Relaxed structures from a DFT study of Nb on Mo's site beside Cl on S's site in free-standing monolayer 2H-MoS2

They can include metastable forms and reference structures, such as a clean host or a free molecule. Learned potentials proposed many of the starting structures, and made any amorphous part.

A slab (ClMo35NbS71, charge +2), relaxed in r2SCAN+rVV10:
108
Lattice="19.0338 0 0 -9.5169 16.4837 0 0 0 19" pbc="T T F"
S 6.346 1.838 7.889
S 9.519 1.837 7.885
S 12.691 1.838 7.891
S 0 1.88 7.941
S 3.173 1.852 7.906
S 15.863 1.852 7.908
S -1.6 4.578 7.905
S 1.602 4.578 7.904
S 4.763 4.586 7.895
S 7.934 4.582 7.886
S 11.103 4.582 7.887
S 14.273 4.585 7.897
S -3.173 7.325 7.889
S 0.001 7.318 7.892
S 3.175 7.325 7.888
S 6.345 7.325 7.886
S 9.518 7.327 7.886
S 12.691 7.325 7.887
S -4.751 10.067 7.884
S -1.582 10.066 7.884
S 1.585 10.066 7.884
S 4.754 10.068 7.884
S 7.932 10.07 7.887
S 11.104 10.07 7.888
S -6.33 12.808 7.89
S -3.166 12.816 7.883
S 0.001 12.817 7.882
S 3.169 12.816 7.884
S 6.333 12.808 7.89
S 9.518 12.822 7.9
S -7.907 15.549 7.886
S 7.909 15.55 7.887
S -4.748 15.573 7.891
S -1.58 15.568 7.883
S 1.583 15.568 7.883
S 4.75 15.573 7.893
Mo 3.185 0.005 9.447
Mo 6.359 0 9.439
Mo 9.518 0.004 9.437
Mo 12.677 0.001 9.441
Mo 15.851 0.004 9.449
Mo 7.933 2.751 9.44
Mo 11.104 2.75 9.441
Mo 6.353 5.498 9.444
Mo 9.518 5.5 9.44
Mo 12.683 5.499 9.445
Mo -4.756 8.244 9.441
Mo -1.587 8.239 9.443
Mo 1.59 8.239 9.443
Mo 4.759 8.244 9.441
Mo 7.929 8.24 9.439
Mo 11.107 8.239 9.44
Mo -3.164 10.983 9.437
Mo 0.001 10.988 9.436
Mo 3.166 10.984 9.437
Mo 6.342 10.976 9.439
Mo 9.518 10.992 9.441
Mo 12.694 10.977 9.439
Mo -7.906 13.715 9.447
Mo -4.747 13.736 9.439
Mo -1.584 13.733 9.435
Mo 1.586 13.733 9.436
Mo 4.75 13.736 9.44
Mo 7.908 13.716 9.448
Mo 1.618 2.776 9.471
Mo 4.768 2.758 9.453
Mo 14.268 2.758 9.455
Mo 17.418 2.777 9.472
Mo -3.179 5.506 9.456
Mo 0.001 5.492 9.452
Mo 3.181 5.506 9.455
Nb 9.519 16.47 9.459
S 3.199 1.836 11.005
S 6.358 1.832 10.996
S 9.518 1.833 10.992
S 12.678 1.832 10.997
S 15.837 1.836 11.007
S -1.599 4.607 11.013
S 1.603 4.607 11.012
S 4.773 4.59 11.004
S 7.937 4.581 10.995
S 11.099 4.581 10.996
S 14.263 4.59 11.006
S -3.175 7.339 11.003
S 0.001 7.328 10.999
S 3.178 7.338 11.002
S 6.347 7.329 10.995
S 9.518 7.328 10.993
S 12.689 7.33 10.996
S -4.75 10.071 10.993
S -1.581 10.072 10.993
S 1.584 10.072 10.993
S 4.753 10.07 10.992
S 7.931 10.069 10.992
S 11.106 10.069 10.992
S -6.324 12.803 10.991
S -3.163 12.816 10.99
S 0.001 12.818 10.989
S 3.166 12.816 10.991
S 6.327 12.803 10.992
S 9.518 12.814 10.99
S -7.886 15.539 11.015
S 7.89 15.538 11.016
S -4.741 15.568 10.991
S -1.578 15.565 10.99
S 1.58 15.565 10.991
S 4.743 15.568 10.992
Cl 0.001 1.871 11.118

A slab (ClMo35NbS71, charge +2, net moment 2 μB), relaxed in r2SCAN+rVV10:
108
Lattice="19.0338 0 0 -9.5169 16.4837 0 0 0 19" pbc="T T F"
S 6.344 1.835 7.888
S 9.514 1.836 7.882
S 12.69 1.839 7.887
S 15.862 1.847 7.905
S -0.003 1.878 7.935
S 3.172 1.851 7.905
S -1.6 4.577 7.902
S 1.601 4.573 7.902
S 4.759 4.584 7.893
S 7.933 4.583 7.884
S 11.102 4.58 7.884
S 14.27 4.585 7.893
S -3.174 7.322 7.886
S -0.002 7.317 7.89
S 3.175 7.325 7.887
S 6.345 7.323 7.883
S 9.515 7.327 7.883
S 12.69 7.326 7.883
S -4.757 10.068 7.882
S -1.583 10.067 7.881
S 1.584 10.064 7.88
S 4.752 10.068 7.882
S 7.933 10.071 7.885
S 11.103 10.068 7.884
S -6.33 12.809 7.884
S -3.168 12.815 7.881
S -0.002 12.818 7.879
S 3.17 12.818 7.881
S 6.331 12.805 7.883
S 9.514 12.823 7.898
S -7.909 15.545 7.886
S 7.91 15.548 7.885
S -4.752 15.573 7.889
S -1.581 15.569 7.879
S 1.583 15.566 7.88
S 4.748 15.572 7.888
Mo 3.184 0.008 9.449
Mo 9.52 -0.001 9.436
Mo 12.678 0.004 9.44
Mo 15.845 0.002 9.449
Mo 11.097 2.748 9.44
Mo 7.932 2.754 9.44
Mo 6.347 5.496 9.444
Mo 9.52 5.496 9.44
Mo 12.683 5.502 9.444
Mo -4.756 8.241 9.441
Mo -1.588 8.243 9.442
Mo 1.585 8.238 9.442
Mo 4.762 8.241 9.44
Mo 7.927 8.242 9.439
Mo 11.103 8.238 9.44
Mo -3.17 10.982 9.437
Mo 0.003 10.984 9.436
Mo 3.166 10.987 9.437
Mo 6.339 10.977 9.439
Mo 9.52 10.989 9.442
Mo 12.691 10.982 9.439
Mo -7.903 13.709 9.449
Mo -4.748 13.734 9.439
Mo -1.585 13.738 9.435
Mo 1.581 13.732 9.435
Mo 4.754 13.734 9.439
Mo 7.901 13.711 9.449
Mo -3.164 16.481 9.44
Mo 1.614 2.772 9.472
Mo 4.77 2.756 9.454
Mo 14.269 2.754 9.453
Mo 17.417 2.778 9.471
Mo 0.002 5.489 9.452
Mo 3.179 5.507 9.455
Mo 15.851 5.503 9.455
Nb 9.517 16.473 9.462
S 3.199 1.836 11.009
S 6.357 1.829 10.999
S 9.514 1.832 10.994
S 12.677 1.833 10.999
S 15.836 1.832 11.009
S -1.6 4.607 11.015
S 1.601 4.604 11.015
S 4.77 4.59 11.008
S 7.937 4.582 10.998
S 11.098 4.579 10.998
S 14.26 4.59 11.008
S -3.177 7.336 11.003
S -0.002 7.328 11.001
S 3.178 7.339 11.003
S 6.347 7.327 10.999
S 9.515 7.328 10.995
S 12.688 7.33 10.999
S -4.755 10.071 10.995
S -1.582 10.073 10.995
S 1.583 10.07 10.995
S 4.751 10.071 10.995
S 7.931 10.07 10.995
S 11.105 10.066 10.996
S -6.322 12.803 11
S -3.165 12.814 10.992
S -0.002 12.818 10.991
S 3.166 12.818 10.992
S 6.323 12.799 11
S 9.514 12.815 10.994
S -7.888 15.533 11.019
S 7.888 15.536 11.02
S -4.744 15.567 10.996
S -1.578 15.566 10.994
S 1.58 15.563 10.993
S 4.739 15.567 10.996
Cl -0.002 1.87 11.121

A slab (ClMo35NbS71, charge +1, net moment 1 μB), relaxed in r2SCAN+rVV10:
108
Lattice="19.0338 0 0 -9.5169 16.4837 0 0 0 19" pbc="T T F"
S 6.346 1.837 7.889
S 9.518 1.835 7.885
S 12.689 1.837 7.891
S 0 1.878 7.936
S 3.172 1.851 7.906
S 15.862 1.85 7.908
S -1.601 4.577 7.904
S 1.601 4.577 7.903
S 4.762 4.585 7.895
S 7.933 4.582 7.886
S 11.103 4.582 7.887
S 14.273 4.585 7.897
S -3.173 7.325 7.89
S 0 7.317 7.893
S 3.174 7.325 7.888
S 6.345 7.326 7.886
S 9.518 7.327 7.886
S 12.69 7.325 7.887
S -4.753 10.068 7.885
S -1.583 10.066 7.884
S 1.584 10.067 7.884
S 4.754 10.068 7.884
S 7.931 10.07 7.887
S 11.104 10.07 7.887
S -6.332 12.808 7.889
S -3.167 12.816 7.883
S 0.001 12.817 7.882
S 3.168 12.817 7.884
S 6.332 12.809 7.89
S 9.517 12.82 7.9
S -7.908 15.548 7.884
S 7.908 15.549 7.885
S -4.749 15.572 7.89
S -1.581 15.568 7.882
S 1.583 15.568 7.883
S 4.75 15.572 7.893
Mo 3.185 0.005 9.448
Mo 6.357 0 9.441
Mo 9.518 0.002 9.439
Mo 12.678 0 9.443
Mo 7.933 2.75 9.441
Mo 11.102 2.75 9.443
Mo 6.352 5.498 9.445
Mo 9.517 5.498 9.442
Mo 12.683 5.498 9.447
Mo -4.758 8.243 9.443
Mo -1.587 8.239 9.444
Mo 1.588 8.239 9.444
Mo 4.759 8.243 9.442
Mo 7.929 8.24 9.441
Mo 11.106 8.24 9.442
Mo -6.339 10.978 9.441
Mo -3.165 10.984 9.439
Mo 0.001 10.987 9.438
Mo 3.166 10.984 9.439
Mo 6.34 10.978 9.441
Mo 9.518 10.989 9.443
Mo -7.907 13.715 9.449
Mo -4.749 13.735 9.441
Mo -1.584 13.733 9.437
Mo 1.585 13.733 9.438
Mo 4.75 13.735 9.442
Mo 7.908 13.715 9.449
Mo 15.85 0.006 9.451
Mo 1.617 2.775 9.471
Mo 4.768 2.756 9.453
Mo 14.266 2.756 9.456
Mo 17.417 2.775 9.472
Mo -3.179 5.506 9.457
Mo 0 5.491 9.454
Mo 3.18 5.506 9.455
Nb 9.518 16.469 9.459
S 3.199 1.835 11.008
S 6.358 1.831 10.999
S 9.517 1.832 10.996
S 12.677 1.831 11.001
S 15.836 1.835 11.01
S -1.6 4.606 11.016
S 1.602 4.606 11.014
S 4.772 4.589 11.007
S 7.936 4.581 10.999
S 11.098 4.581 11
S 14.263 4.59 11.009
S -3.176 7.339 11.005
S 0.001 7.328 11.002
S 3.177 7.338 11.004
S 6.347 7.329 10.999
S 9.517 7.328 10.997
S 12.688 7.33 11
S -4.751 10.071 10.997
S -1.582 10.072 10.996
S 1.583 10.072 10.996
S 4.753 10.07 10.996
S 7.93 10.069 10.996
S 11.105 10.069 10.996
S -6.325 12.803 10.996
S -3.164 12.817 10.994
S 0 12.818 10.993
S 3.165 12.816 10.995
S 6.326 12.803 10.997
S 9.518 12.814 10.994
S -7.887 15.538 11.019
S 7.889 15.538 11.02
S -4.742 15.567 10.995
S -1.579 15.565 10.994
S 1.58 15.565 10.995
S 4.743 15.567 10.997
Cl 0 1.87 11.118

A slab (ClMo35NbS71), relaxed in r2SCAN+rVV10:
108
Lattice="19.0338 0 0 -9.5169 16.4837 0 0 0 19" pbc="T T F"
S 3.17 1.846 7.909
S 6.345 1.835 7.893
S 9.517 1.833 7.888
S 12.69 1.835 7.894
S 15.863 1.846 7.91
S -0.001 1.868 7.934
S -1.6 4.572 7.906
S 1.599 4.572 7.905
S 4.761 4.583 7.898
S 7.932 4.582 7.89
S 11.103 4.582 7.891
S 14.273 4.582 7.9
S -3.174 7.324 7.893
S 0 7.315 7.896
S 3.174 7.325 7.892
S 6.346 7.327 7.889
S 9.517 7.328 7.889
S 12.688 7.327 7.89
S -4.755 10.07 7.887
S -1.585 10.068 7.887
S 1.585 10.068 7.887
S 4.756 10.07 7.886
S 7.931 10.073 7.889
S 11.104 10.073 7.889
S -6.339 12.813 7.89
S -3.17 12.818 7.886
S 0 12.817 7.885
S 3.171 12.818 7.886
S 6.339 12.813 7.89
S 9.517 12.82 7.898
S -7.909 15.549 7.88
S 7.909 15.549 7.881
S -4.753 15.57 7.892
S -1.584 15.567 7.886
S 1.585 15.567 7.886
S 4.754 15.57 7.894
Mo 6.352 -0.001 9.445
Mo 9.517 -0.001 9.442
Mo 12.682 -0.001 9.446
Mo 7.934 2.75 9.445
Mo 11.101 2.75 9.446
Mo 6.349 5.499 9.449
Mo 9.517 5.497 9.445
Mo 12.685 5.499 9.45
Mo -4.759 8.243 9.446
Mo -1.587 8.24 9.447
Mo 1.587 8.24 9.447
Mo 4.759 8.243 9.446
Mo 7.931 8.243 9.445
Mo 11.103 8.243 9.445
Mo -6.338 10.983 9.444
Mo -3.169 10.986 9.442
Mo 0 10.986 9.442
Mo 3.17 10.986 9.443
Mo 6.339 10.983 9.445
Mo 9.517 10.986 9.447
Mo -4.753 13.732 9.445
Mo -1.584 13.734 9.441
Mo 1.584 13.734 9.441
Mo 4.754 13.732 9.446
Mo 3.186 0.006 9.454
Mo 15.848 0.006 9.455
Mo 1.613 2.771 9.474
Mo 4.767 2.753 9.457
Mo 14.267 2.753 9.459
Mo 17.42 2.771 9.475
Mo -3.178 5.504 9.46
Mo 0 5.487 9.457
Mo 3.179 5.504 9.458
Mo -7.919 13.719 9.453
Mo 7.919 13.719 9.454
Nb 9.517 16.456 9.466
S 3.196 1.832 11.013
S 6.357 1.83 11.004
S 9.517 1.83 11
S 12.677 1.83 11.005
S 15.838 1.832 11.015
S -1.6 4.602 11.02
S 1.6 4.602 11.019
S 4.77 4.587 11.011
S 7.935 4.581 11.002
S 11.099 4.581 11.003
S 14.264 4.588 11.013
S -3.176 7.338 11.008
S 0 7.327 11.005
S 3.176 7.338 11.007
S 6.347 7.331 11.002
S 9.517 7.328 11.001
S 12.687 7.331 11.003
S -4.754 10.073 11.001
S -1.584 10.073 11
S 1.585 10.073 11
S 4.755 10.072 11.001
S 7.929 10.072 11.001
S 11.105 10.072 11.001
S -6.332 12.807 11.004
S -3.167 12.817 10.999
S 0 12.817 10.997
S 3.167 12.817 10.999
S 6.333 12.807 11.004
S 9.517 12.813 11.004
S -7.887 15.537 11.032
S 7.888 15.537 11.033
S -4.745 15.565 11.003
S -1.582 15.564 10.999
S 1.582 15.564 11
S 4.745 15.565 11.004
Cl 0 1.862 11.12

A slab (ClMo35NbS71, charge +1, net moment 1 μB), relaxed in HSE06:
108
Lattice="18.902 0 0 -9.451 16.3696 0 0 0 19" pbc="T T F"
S 3.152 1.841 7.914
S 6.303 1.826 7.896
S 9.451 1.824 7.889
S 12.599 1.826 7.896
S 15.75 1.841 7.914
S 0 1.877 7.933
S -1.59 4.545 7.913
S 1.59 4.545 7.913
S 4.729 4.554 7.901
S 7.878 4.551 7.892
S 11.024 4.551 7.892
S 14.173 4.554 7.901
S -3.152 7.275 7.895
S 0 7.267 7.899
S 3.152 7.275 7.895
S 6.301 7.274 7.891
S 9.451 7.276 7.892
S 12.601 7.274 7.891
S -4.72 9.998 7.89
S -1.573 9.999 7.889
S 1.573 9.999 7.889
S 4.72 9.998 7.89
S 7.876 9.999 7.891
S 11.026 9.999 7.891
S -6.277 12.714 7.887
S -3.144 12.73 7.888
S 0 12.731 7.886
S 3.144 12.73 7.888
S 6.277 12.714 7.887
S 9.451 12.734 7.912
S -7.852 15.437 7.897
S 7.852 15.437 7.897
S -4.715 15.468 7.895
S -1.571 15.462 7.886
S 1.571 15.462 7.886
S 4.715 15.468 7.895
Mo 3.166 0.01 9.45
Mo 6.313 0.001 9.44
Mo 9.451 0.002 9.436
Mo 12.589 0.001 9.44
Mo 15.736 0.01 9.45
Mo 7.879 2.733 9.44
Mo 11.023 2.733 9.44
Mo 6.307 5.461 9.445
Mo 9.451 5.459 9.44
Mo 12.595 5.461 9.445
Mo -4.726 8.185 9.441
Mo -1.576 8.185 9.443
Mo 1.576 8.185 9.443
Mo 4.727 8.185 9.441
Mo 7.873 8.184 9.44
Mo 11.029 8.184 9.44
Mo -3.144 10.91 9.437
Mo 0 10.912 9.436
Mo 3.144 10.91 9.437
Mo 6.297 10.903 9.439
Mo 9.451 10.912 9.442
Mo 12.605 10.902 9.439
Mo -7.826 13.606 9.448
Mo -4.716 13.641 9.44
Mo -1.572 13.642 9.435
Mo 1.572 13.642 9.435
Mo 4.716 13.641 9.44
Mo 7.827 13.606 9.448
Nb 0 0.015 9.456
Mo 4.737 2.738 9.454
Mo 14.165 2.738 9.454
Mo 1.608 2.755 9.475
Mo 17.294 2.755 9.475
Mo -3.159 5.469 9.456
Mo 0 5.454 9.455
Mo 3.159 5.469 9.456
S 3.182 1.824 11.004
S 6.316 1.82 10.992
S 9.451 1.82 10.988
S 12.586 1.819 10.992
S 15.72 1.824 11.004
S 7.882 4.55 10.991
S 11.02 4.55 10.991
S -1.592 4.578 11.009
S 1.592 4.578 11.009
S 4.74 4.559 11.001
S 14.162 4.559 11.001
S -3.155 7.29 10.996
S 0 7.281 10.994
S 3.155 7.29 10.996
S 6.303 7.278 10.992
S 9.451 7.276 10.988
S 12.599 7.278 10.992
S -4.719 10.001 10.987
S -1.572 10.005 10.988
S 1.572 10.005 10.988
S 4.719 10.001 10.987
S 7.874 9.998 10.989
S 11.028 9.998 10.989
S -6.269 12.709 10.996
S -3.14 12.73 10.985
S 0 12.732 10.984
S 3.14 12.73 10.985
S 6.269 12.709 10.996
S 9.451 12.728 10.98
S -7.831 15.427 11.004
S 7.832 15.427 11.004
S -4.706 15.461 10.99
S -1.567 15.459 10.987
S 1.567 15.459 10.987
S 4.706 15.461 10.99
Cl 0 1.868 11.114

A slab (ClMo35NbS71), relaxed in HSE06:
108
Lattice="18.902 0 0 -9.451 16.3696 0 0 0 19" pbc="T T F"
S 3.148 1.833 7.92
S 6.302 1.823 7.903
S 9.452 1.821 7.9
S 12.601 1.823 7.908
S 15.753 1.834 7.924
S -0.001 1.856 7.942
S -1.589 4.539 7.919
S 1.587 4.54 7.917
S 4.728 4.551 7.908
S 7.877 4.55 7.901
S 11.026 4.55 7.903
S 14.174 4.551 7.913
S -3.152 7.274 7.905
S -0.001 7.265 7.907
S 3.152 7.275 7.902
S 6.302 7.277 7.9
S 9.451 7.277 7.901
S 12.6 7.276 7.903
S -4.723 10 7.898
S -1.574 9.998 7.899
S 1.574 9.999 7.898
S 4.723 10.001 7.898
S 7.875 10.004 7.901
S 11.027 10.003 7.901
S -6.295 12.724 7.9
S -3.148 12.729 7.897
S 0.001 12.729 7.897
S 3.149 12.73 7.899
S 6.295 12.725 7.902
S 9.45 12.731 7.91
S -7.853 15.442 7.891
S 7.852 15.442 7.893
S -4.72 15.462 7.902
S -1.573 15.459 7.897
S 1.574 15.46 7.899
S 4.72 15.463 7.907
Mo 6.308 -0.001 9.447
Mo 9.451 -0.001 9.446
Mo 7.879 2.731 9.448
Mo 9.451 5.459 9.449
Mo 1.576 8.183 9.45
Mo 4.726 8.186 9.448
Mo 7.876 8.186 9.448
Mo 11.026 8.186 9.449
Mo -6.295 10.907 9.447
Mo -3.148 10.91 9.446
Mo 0 10.91 9.445
Mo 3.148 10.91 9.446
Mo 6.295 10.907 9.448
Mo 9.451 10.91 9.45
Mo -4.72 13.637 9.447
Mo -1.573 13.639 9.444
Mo 1.573 13.639 9.446
Mo 4.72 13.637 9.45
Mo 3.167 0.006 9.456
Mo 12.593 -0.001 9.452
Mo 15.736 0.007 9.461
Mo 4.735 2.734 9.458
Mo 11.023 2.731 9.451
Mo 14.167 2.734 9.464
Mo 1.602 2.752 9.477
Mo 17.3 2.752 9.481
Mo 0 5.45 9.461
Mo -3.157 5.466 9.464
Mo 3.157 5.466 9.46
Mo 6.304 5.46 9.451
Mo 12.597 5.461 9.455
Mo -4.726 8.186 9.45
Mo -1.576 8.183 9.451
Mo -7.864 13.623 9.455
Mo 7.863 13.623 9.457
Nb 9.451 16.342 9.468
S 3.177 1.819 11.007
S 6.313 1.817 10.998
S 9.45 1.818 10.996
S 12.588 1.818 11.002
S 15.726 1.818 11.012
S 7.879 4.549 10.997
S 11.021 4.55 10.999
S -1.589 4.573 11.017
S 1.59 4.572 11.013
S 4.737 4.556 11.004
S 14.165 4.556 11.009
S -3.154 7.288 11.004
S 0.001 7.277 11
S 3.155 7.287 11.001
S 6.303 7.28 10.997
S 9.45 7.278 10.996
S 12.598 7.281 10.999
S -4.721 10.004 10.996
S -1.574 10.004 10.995
S 1.574 10.003 10.995
S 4.722 10.002 10.996
S 7.874 10.002 10.996
S 11.028 10.003 10.996
S -6.288 12.719 10.998
S -3.146 12.729 10.993
S -0.001 12.729 10.992
S 3.145 12.728 10.995
S 6.289 12.718 11
S 9.452 12.724 10.997
S -7.83 15.427 11.027
S 7.832 15.427 11.03
S -4.711 15.457 10.997
S -1.571 15.456 10.994
S 1.569 15.456 10.996
S 4.712 15.456 11.001
Cl 0.001 1.851 11.109

A slab (ClMo35NbS71, charge +2), relaxed in HSE06:
108
Lattice="18.902 0 0 -9.451 16.3696 0 0 0 19" pbc="T T F"
S 3.153 1.839 7.915
S 6.3 1.823 7.893
S 9.452 1.827 7.887
S 12.603 1.823 7.896
S 15.749 1.838 7.919
S -0.001 1.872 7.937
S -1.587 4.541 7.912
S 1.587 4.541 7.911
S 7.88 4.549 7.888
S 11.023 4.549 7.889
S 4.729 4.557 7.898
S 14.174 4.556 7.901
S -3.154 7.273 7.892
S 0 7.269 7.896
S 3.154 7.274 7.892
S 6.298 7.273 7.889
S 9.451 7.28 7.892
S 12.604 7.272 7.889
S -4.721 10.002 7.89
S -1.569 9.996 7.885
S 1.57 9.996 7.886
S 4.721 10.002 7.891
S 7.88 9.999 7.894
S 11.022 9.999 7.893
S -6.279 12.716 7.892
S -3.148 12.728 7.887
S 0.001 12.733 7.885
S 3.149 12.728 7.89
S 6.279 12.716 7.894
S 9.45 12.742 7.913
S -7.856 15.437 7.901
S 7.855 15.437 7.903
S -4.716 15.471 7.896
S -1.567 15.46 7.884
S 1.569 15.46 7.886
S 4.716 15.471 7.9
Mo 9.451 0.008 9.435
Mo 7.874 2.73 9.438
Mo 11.028 2.729 9.439
Mo 6.312 5.458 9.442
Mo 9.451 5.464 9.438
Mo 12.59 5.458 9.443
Mo -4.726 8.19 9.439
Mo -1.581 8.182 9.44
Mo 1.581 8.182 9.44
Mo 4.726 8.19 9.44
Mo 7.866 8.18 9.44
Mo 11.036 8.18 9.44
Mo -3.136 10.906 9.435
Mo 0 10.916 9.434
Mo 3.137 10.906 9.437
Mo 6.305 10.899 9.442
Mo 9.451 10.926 9.445
Mo 12.597 10.899 9.44
Mo -4.716 13.649 9.44
Mo -1.578 13.638 9.433
Mo 1.578 13.638 9.435
Mo 4.716 13.649 9.443
Mo -3.13 16.367 9.438
Mo 3.131 16.367 9.442
Nb 0 0.013 9.465
Mo 3.16 0.005 9.452
Mo 15.742 0.004 9.456
Mo 4.738 2.745 9.453
Mo 14.165 2.745 9.456
Mo 1.61 2.752 9.476
Mo 17.292 2.752 9.477
Mo -3.154 5.466 9.454
Mo 0 5.458 9.452
Mo 3.154 5.466 9.453
Mo -7.829 13.607 9.453
Mo 7.829 13.607 9.454
S 3.185 1.824 11.003
S 6.314 1.818 10.99
S 9.45 1.824 10.986
S 12.588 1.818 10.993
S 15.718 1.824 11.007
S 7.884 4.548 10.989
S 11.018 4.548 10.99
S -1.589 4.578 11.009
S 1.59 4.577 11.008
S 4.74 4.563 10.999
S 14.162 4.564 11.001
S -3.156 7.288 10.995
S 0 7.283 10.992
S 3.156 7.288 10.995
S 6.299 7.275 10.992
S 9.451 7.279 10.987
S 12.603 7.276 10.992
S -4.717 10.003 10.985
S -1.568 10.002 10.987
S 1.568 10.002 10.988
S 4.717 10.003 10.987
S 7.878 9.995 10.99
S 11.025 9.995 10.989
S -6.268 12.709 10.995
S -3.142 12.726 10.984
S -0.001 12.733 10.982
S 3.142 12.726 10.986
S 6.269 12.708 10.998
S 9.452 12.733 10.988
S -7.831 15.426 11.011
S 7.834 15.426 11.013
S -4.703 15.464 10.989
S -1.564 15.457 10.986
S 1.563 15.456 10.988
S 4.703 15.464 10.993
Cl 0.001 1.868 11.116

A slab (ClMo35NbS71, charge -1, net moment 1 μB), relaxed in r2SCAN+rVV10:
108
Lattice="19.0338 0 0 -9.5169 16.4837 0 0 0 19" pbc="T T F"
S 3.195 1.835 7.873
S 6.352 1.829 7.874
S 9.516 1.828 7.869
S 12.68 1.829 7.873
S 15.837 1.835 7.873
S -0.001 1.89 7.927
S -1.596 4.59 7.88
S 1.594 4.589 7.88
S 4.764 4.577 7.878
S 7.932 4.579 7.871
S 11.099 4.579 7.871
S 14.268 4.577 7.878
S -3.175 7.327 7.871
S -0.001 7.323 7.874
S 3.173 7.327 7.871
S 6.345 7.327 7.871
S 9.516 7.329 7.87
S 12.687 7.327 7.871
S -4.757 10.072 7.869
S -1.586 10.072 7.868
S 1.584 10.072 7.868
S 4.755 10.072 7.868
S 7.93 10.076 7.871
S 11.102 10.077 7.871
S -6.34 12.817 7.874
S -3.17 12.817 7.868
S -0.001 12.817 7.866
S 3.168 12.817 7.867
S 6.338 12.817 7.873
S 9.516 12.826 7.884
S -7.913 15.557 7.869
S -4.751 15.566 7.876
S -1.584 15.563 7.867
S 1.581 15.563 7.867
S 4.749 15.566 7.876
S 7.911 15.557 7.869
Mo 3.193 0.004 9.439
Mo 15.839 0.004 9.438
Mo 4.773 2.741 9.437
Mo 7.936 2.746 9.426
Mo 11.095 2.746 9.426
Mo 14.258 2.741 9.436
Mo 1.668 2.765 9.433
Mo 17.364 2.765 9.433
Mo -0.001 5.501 9.434
Mo 3.181 5.503 9.433
Mo 6.349 5.496 9.427
Mo 9.516 5.497 9.425
Mo 12.682 5.496 9.427
Mo 15.85 5.503 9.432
Mo -4.761 8.244 9.425
Mo -1.584 8.245 9.426
Mo 1.582 8.245 9.426
Mo 4.759 8.244 9.425
Mo 7.93 8.244 9.425
Mo 11.102 8.245 9.425
Mo -6.34 10.985 9.426
Mo -3.17 10.988 9.424
Mo -0.001 10.988 9.423
Mo 3.168 10.988 9.424
Mo 6.338 10.985 9.426
Mo 9.516 10.989 9.429
Mo -7.919 13.724 9.438
Mo -4.749 13.731 9.427
Mo -1.585 13.732 9.423
Mo 1.582 13.732 9.423
Mo 4.747 13.731 9.427
Mo 7.916 13.724 9.437
Mo -3.161 16.478 9.428
Mo -0.001 16.479 9.424
Mo 3.159 16.478 9.427
Nb 9.516 16.466 9.457
S 3.209 1.822 11.006
S 6.361 1.826 10.986
S 9.516 1.827 10.981
S 12.671 1.826 10.985
S 15.822 1.822 11.005
S -1.609 4.598 10.984
S 1.606 4.598 10.984
S 4.77 4.582 10.985
S 7.934 4.579 10.981
S 11.098 4.579 10.981
S 14.262 4.582 10.985
S -3.177 7.336 10.982
S -0.001 7.331 10.984
S 3.175 7.336 10.982
S 6.345 7.329 10.98
S 9.516 7.329 10.98
S 12.686 7.329 10.98
S -4.755 10.072 10.981
S -1.585 10.075 10.981
S 1.583 10.075 10.98
S 4.753 10.072 10.98
S 7.928 10.074 10.981
S 11.104 10.074 10.981
S -6.331 12.809 10.986
S -3.166 12.816 10.981
S -0.001 12.817 10.979
S 3.164 12.816 10.981
S 6.329 12.809 10.985
S 9.516 12.817 10.985
S -7.887 15.541 11.017
S 7.885 15.541 11.017
S -4.741 15.561 10.985
S -1.58 15.561 10.982
S 1.578 15.561 10.981
S 4.739 15.561 10.984
Cl -0.001 1.865 11.134
